DFT-PBEsol gives YLuO3 (space group #161) (remark: doubtful: it includes the strain energy of another functional's geometry) a ΔH_f of -3.59 eV/atom.
DFT-r2SCAN predicts that Al3InGa2As6 (space group P1) (remark: doubtful: it includes the strain energy of another functional's geometry) has a ΔH_f of -0.51 eV/atom.
DFT (LDA) gives Sn2S3Te (space group #166) (remark: doubtful: it includes the strain energy of another functional's geometry) a ΔH_f of -0.38 eV/atom.
DFT-r2SCAN gives GaAlO3 (space group #155) (remark: doubtful: it includes the strain energy of another functional's geometry) a ΔH_f of -2.65 eV/atom.